| Crystal | Space group | Case | Method | Result |
|---|---|---|---|---|
| Fe5Pd6Au | Immm | 197Au Mössbauer parameters | DFT-r2SCAN | quadrupole splitting ΔEQ of Au 0.67 mm/s; Vzz(Au) 5.79 ×10²¹ V/m²; EFG asymmetry (Au) 0.77 |
| Y2Ir3Si | R-3m | 193Ir Mössbauer parameters | DFT-r2SCAN | quadrupole splitting ΔEQ of Ir 4.03 mm/s; Vzz(Ir) 23.2 ×10²¹ V/m²; EFG asymmetry (Ir) 0.89 |
| CoNi2Ir | P2/m | 193Ir Mössbauer parameters | DFT-r2SCAN | quadrupole splitting ΔEQ of Ir 0.84 mm/s; Vzz(Ir) 5.31 ×10²¹ V/m²; EFG asymmetry (Ir) 0.43 |
| K4AuOCl | Cmcm | 197Au Mössbauer parameters | r2SCAN+rVV10 | quadrupole splitting ΔEQ of Au 0.07 mm/s; Vzz(Au) 0.59 ×10²¹ V/m²; EFG asymmetry (Au) 0.61 |
| Ca2IrGa12 | P4/mmm | 193Ir Mössbauer parameters | DFT-r2SCAN | quadrupole splitting ΔEQ of Ir -0.42 mm/s; Vzz(Ir) -2.73 ×10²¹ V/m²; EFG asymmetry (Ir) 0.00 |
| Ta2Ni9Ir | P-1 | 193Ir Mössbauer parameters | DFT-r2SCAN | quadrupole splitting ΔEQ of Ir 2.06 mm/s; Vzz(Ir) 13.3 ×10²¹ V/m²; EFG asymmetry (Ir) 0.20 |
| Tm3AuO6 | P-1 | 197Au Mössbauer parameters | DFT-r2SCAN | quadrupole splitting ΔEQ of Au 1.33 mm/s; Vzz(Au) 11.9 ×10²¹ V/m²; EFG asymmetry (Au) 0.60 |
| CaIrSn | Pnma | 193Ir Mössbauer parameters | DFT-r2SCAN | quadrupole splitting ΔEQ of Ir 2.55 mm/s; Vzz(Ir) 16.4 ×10²¹ V/m²; EFG asymmetry (Ir) 0.21 |